Calculated properties

Task: estimate the DFT-PBEsol result for the (11-20) surface of PtAgBi6 (R-3) (10.5 Å film).
Answer: average nearest-neighbor distance 2.819 Å, slab thickness between the outermost nuclei 9.849 Å and closest atom–atom distance 2.716 Å